{"formula": "VCo₃Zn₂", "sg": "Cmmm, orthorhombic", "xc": "r²SCAN", "total magnetic moment per atom [μ_B/atom]": 0.0}
{"formula": "La₅InSn₂", "sg": "I4/mcm, tetragonal", "xc": "r²SCAN", "total magnetic moment per atom [μ_B/atom]": 0.2}
{"formula": "Cs3NaPu2Br9", "sg": "P-3m1", "xc": "r²SCAN+U", "total magnetic moment per atom [μ_B/atom]": 0.7}
{"formula": "V2WBr12", "sg": "C2/m", "xc": "r²SCAN+U+rVV10", "total magnetic moment per atom [μ_B/atom]": 0.3}
{"formula": "Ni₄AmO₈", "sg": "C2/m, monoclinic", "xc": "r²SCAN+U", "total magnetic moment per atom [μ_B/atom]": 0.7}
{"formula": "RbCrH₂F₆", "sg": "C2/c, monoclinic", "xc": "r²SCAN+U+rVV10", "total magnetic moment per atom [μ_B/atom]": 0.3}
{"formula": "Ti₃PoCl₇", "sg": "P3m1, trigonal", "xc": "r²SCAN+U+rVV10", "total magnetic moment per atom [μ_B/atom]": 0.3}
{"formula": "Rb₃NpS₄", "sg": "P2/c, monoclinic", "xc": "r²SCAN+rVV10", "total magnetic moment per atom [μ_B/atom]": 0.0}